1. LiBiSe2 (space group R-3m), (10-11) surface: r2SCAN+rVV10 surface energy 0.54 J/m²
2. Te4S (space group C2), temperature: 300: derived from AMSET without the carriers' screening of phonons (r2SCAN's bands fitted to HSE06's, with spin-orbit coupling), and from the phonons' Boltzmann equation (r2SCAN+rVV10) peak figure of merit with electrons at 300 K for the calculated lattice 0.36